DFT results

Q: What does DFT-r2SCAN give for As<sub>3</sub>BIn<sub>4</sub>Sb<sub>2</sub> [#160]?
A: The computed electronic band gap is 0.00 eV.

Q: What does SG4 give for C<sub>4</sub>Mo<sub>3</sub>N<sub>2</sub>Ti<sub>3</sub> [#99] (fixed Ti<sub>3</sub>Ta<sub>3</sub>C<sub>4</sub>N<sub>2</sub> cell)?
A: The computed electronic band gap is 0.00 eV.

Task: estimate the DFT-HSE06 result for AsNb<sub>2</sub>P [#8].
Answer: computed electronic band gap 0.00 eV

Q: What does DFT-HSE06 give for Ti2SnO6 [P-31m]?
A: The computed electronic band gap is 3.53 eV.

Task: estimate the r2SCANh result for GeSi<sub>3</sub> [#115].
Answer: computed electronic band gap 1.13 eV

Task: estimate the TASK result for BaAl2Te2Se2 [Pnc2].
Answer: computed electronic band gap 3.72 eV

Task: estimate the DFT (LDA) result for ZnSiPAs [I212121].
Answer: computed electronic band gap 1.04 eV

Task: estimate the DD-RSH-CAM result for STeW [#160] (ε<sub>biax</sub> = -1.5% in the (0001) plane).
Answer: computed electronic band gap 1.09 eV

Q: What does mBEEF give for WC-type niobium nitride [#187] (ε<sub>biax</sub> = -1% in the (10-10) plane)?
A: The computed electronic band gap is 0.00 eV.
As measured, unstrained NbN (δ, cubic, Fm-3m) has a band gap of 0 eV (a metal, no gap).

Task: estimate the DFT (LDA) result for Cl<sub>6</sub>HgNa<sub>2</sub>Pb [#146].
Answer: computed electronic band gap 2.18 eV

Q: What does DFT-HSE06 give for As<sub>4</sub>In<sub>2</sub>SnZn [#121]?
A: The computed electronic band gap is 0.50 eV.

Q: What does HISS give for Ge<sub>2</sub>PbSi<sub>5</sub> [#8] (fixed Sn<sub>2</sub>PbSi<sub>5</sub> cell)?
A: The computed electronic band gap is 0.60 eV.